Calculated properties

| Crystal | System | Theory | Remark | Separation between the Al under attack and the departing O [Å] | Al–O distance (attacked atom to the molecule's O) [Å] | O(molecule)–H(transferred) distance [Å] | Interatomic distance between the departing O and the migrating H [Å] |
|---|---|---|---|---|---|---|---|
| a-LaAlO3 | reaction Al-O + CH3OH → Al-OCH3 + H-O of one molecule with one Al-O bond, after reaction, typical Al–O bond of 1.81 Å (attacked Al: 4 O, leaving O: 2 Al, 2 La at 94°, 97°, 158° to the bond) | r²SCAN+rVV10 | a learned potential made the glass; other bonds change too; the attacked bond doesn't fully break | 1.82 | 1.88 | 2.55 | 0.98 |